Within r2SCAN-D4//ωB97X-D3(BJ), the gas-phase protolysis WH2Cp2 + PH3 → WH2(PH2)Cp + CpH (remark: the same calculation in ωB97M-V missed its lab check on activation energies) is found to have a transition-state enthalpy at 298 K (relative to the separated reactants, singlet path, step 2 of 2) of 166.9 kJ/mol. Within PW6B95-D3(BJ)//ωB97X-D3(BJ), the gas-phase protolysis Ru(C2H5)Cp(CO)2 + H2O2 → Ru(OOH)Cp(CO)2 + C2H6 (remark: the same calculation in ωB97M-V missed its lab check on activation energies) is found to have a transition-state enthalpy at 298 K (relative to the separated reactants, singlet path, step 2 of 2) of 54.5 kJ/mol. the ligand-exchange pathway from HfF4 + BCl3 to HfClF3 + BCl2F in the gas phase was studied in PW6B95-D3(BJ)//ωB97X-D3(BJ) (remark: not checked against measurements), where its transition-state enthalpy at 298 K (relative to the separated reactants, singlet path, step 2 of 2) equals -40.6 kJ/mol. the gas-phase silylation Cu(dmap)2 + SiHCl3 → Cu(SiCl3)(dmap) + Hdmap (Hdmap: 1-dimethylamino-2-propanol, dmap: 1-dimethylamino-2-propoxide) was studied in PBE0-D3(BJ)//ωB97X-D3(BJ) (remark: not checked against measurements), where its transition-state enthalpy at 298 K (relative to the separated reactants, doublet path, step 2 of 2) equals 10.9 kJ/mol.